Simulation summary

transition-state theory on optB88-vdW//r2SCAN+rVV10 (no better than guessing on published processes) gives the initial uptake of Si2H6 with no inhibitor on Si0.5Ge0.5(100)-(2×1), with one Cl on each dimer atom versus amorphous SiO2 with 4.1 OH per nm² (under 10 Pa of precursor) (remark: r2SCAN+rVV10 missed its lab check on sticking probabilities; first steps on ideal surfaces, not a film's selectivity; one patch of a glass that a learned potential made; the limits are for a further step that takes 1 s or no time; the slab has a lower form; this approach missed its lab check on selectivity; uptake on Cl-terminated SiGe may be too low) a lower bound on log₁₀ of the uptake rate on Cl-passivated SiGe relative to that on SiO₂ (T = 400 °C) of -3.7, a lower bound on log₁₀ of the uptake rate on Cl-passivated SiGe relative to that on SiO₂ (T = 500 °C) of -3.0, a lower bound on log₁₀ of the uptake rate on Cl-passivated SiGe relative to that on SiO₂ (T = 600 °C) of -2.6, an upper bound on the base-10 logarithm of the ratio of the uptake rate on chlorine-passivated SiGe to that on SiO₂ at 400 °C of -1.0, an upper bound on the base-10 logarithm of the ratio of the uptake rate on chlorine-passivated SiGe to that on SiO₂ at 500 °C of -0.8 and an upper bound on the base-10 logarithm of the ratio of the uptake rate on chlorine-passivated SiGe to that on SiO₂ at 600 °C of -0.5.